DFT results

| Formula | Symmetry | Method | Result |
|---|---|---|---|
| orthorhombic La2Pd5Sb3 (lanthanum palladium antimonide) | Cmc2_1 | r²SCAN | intraband plasma frequency 2.41 eV; rms Fermi velocity ⟨v_F²⟩^(1/2) 3.36 ×10⁵ m/s; figure of merit ρ0λ 32.9 ×10⁻¹⁶ Ω m²; minimum plasma frequency 1.29 eV; maximum Drude plasma frequency 3.48 eV; resistivity × MFP along the best axis 17.1 ×10⁻¹⁶ Ω m² |
| monoclinic ordered AgTe0.5S0.5 | C2 | r²SCAN | intraband plasma frequency 4.15 eV; rms Fermi velocity ⟨v_F²⟩^(1/2) 6.82 ×10⁵ m/s; figure of merit ρ0λ 20.1 ×10⁻¹⁶ Ω m²; minimum plasma frequency 2.57 eV; maximum Drude plasma frequency 6.08 eV; resistivity × MFP along the best axis 9.73 ×10⁻¹⁶ Ω m² |
| orthorhombic Lu-Ni-Al compound Lu2Ni2Al | Immm | r²SCAN | intraband plasma frequency 4.29 eV; rms Fermi velocity ⟨v_F²⟩^(1/2) 4.90 ×10⁵ m/s; figure of merit ρ0λ 13.9 ×10⁻¹⁶ Ω m²; minimum plasma frequency 2.80 eV; maximum Drude plasma frequency 5.60 eV; resistivity × MFP along the best axis 9.28 ×10⁻¹⁶ Ω m² |
| monoclinic Ir2Sr2Ge2B | C2/m | r²SCAN | intraband plasma frequency 3.29 eV; rms Fermi velocity ⟨v_F²⟩^(1/2) 5.51 ×10⁵ m/s; figure of merit ρ0λ 26.2 ×10⁻¹⁶ Ω m²; minimum plasma frequency 1.77 eV; maximum Drude plasma frequency 4.79 eV; resistivity × MFP along the best axis 12.9 ×10⁻¹⁶ Ω m² |
| Zr2TaFe | P4mm | r²SCAN | intraband plasma frequency 3.66 eV; rms Fermi velocity ⟨v_F²⟩^(1/2) 3.39 ×10⁵ m/s; figure of merit ρ0λ 13.5 ×10⁻¹⁶ Ω m²; minimum plasma frequency 3.08 eV; maximum Drude plasma frequency 3.93 eV; resistivity × MFP along the best axis 11.6 ×10⁻¹⁶ Ω m² |
| YMgCu2 | Fm-3m | r²SCAN | intraband plasma frequency 5.66 eV; rms Fermi velocity ⟨v_F²⟩^(1/2) 5.60 ×10⁵ m/s; figure of merit ρ0λ 9.31 ×10⁻¹⁶ Ω m² |
| tetragonal La-Pd-Ga compound LaPd3Ga4 | P4/mmm | r²SCAN | intraband plasma frequency 5.69 eV; rms Fermi velocity ⟨v_F²⟩^(1/2) 6.92 ×10⁵ m/s; figure of merit ρ0λ 11.0 ×10⁻¹⁶ Ω m²; minimum plasma frequency 3.89 eV; maximum Drude plasma frequency 6.40 eV; resistivity × MFP along the best axis 8.86 ×10⁻¹⁶ Ω m² |
| UOs2 | Fd-3m | r²SCAN | intraband plasma frequency 2.68 eV; rms Fermi velocity ⟨v_F²⟩^(1/2) 2.02 ×10⁵ m/s; figure of merit ρ0λ 15.6 ×10⁻¹⁶ Ω m²; degree of transport spin polarisation 5 % |
| rhombohedral Mn23B3C3 | R3m | r²SCAN | intraband plasma frequency 0.93 eV; rms Fermi velocity ⟨v_F²⟩^(1/2) 0.78 ×10⁵ m/s; figure of merit ρ0λ 48.5 ×10⁻¹⁶ Ω m²; minimum plasma frequency 0.87 eV; maximum Drude plasma frequency 0.95 eV; resistivity × MFP along the best axis 46.0 ×10⁻¹⁶ Ω m² |
| tetragonal Ni-Zn compound NiZn4 | I4/m | r²SCAN | intraband plasma frequency 6.29 eV; rms Fermi velocity ⟨v_F²⟩^(1/2) 9.15 ×10⁵ m/s; figure of merit ρ0λ 12.3 ×10⁻¹⁶ Ω m²; minimum plasma frequency 6.19 eV; maximum Drude plasma frequency 6.48 eV; resistivity × MFP along the best axis 11.7 ×10⁻¹⁶ Ω m² |
| tetragonal MnSr2O3Cl | P4/nmm | r²SCAN+U | intraband plasma frequency 1.05 eV; rms Fermi velocity ⟨v_F²⟩^(1/2) 2.19 ×10⁵ m/s; figure of merit ρ0λ 122 ×10⁻¹⁶ Ω m²; minimum plasma frequency 0.13 eV; maximum Drude plasma frequency 1.29 eV; resistivity × MFP along the best axis 82.9 ×10⁻¹⁶ Ω m² |
| hexagonal Sr-Y-Ru compound SrY3Ru | P6_3/mmc | r²SCAN | intraband plasma frequency 1.73 eV; rms Fermi velocity ⟨v_F²⟩^(1/2) 2.48 ×10⁵ m/s; figure of merit ρ0λ 44.8 ×10⁻¹⁶ Ω m²; minimum plasma frequency 1.52 eV; maximum Drude plasma frequency 2.08 eV; resistivity × MFP along the best axis 34.1 ×10⁻¹⁶ Ω m² |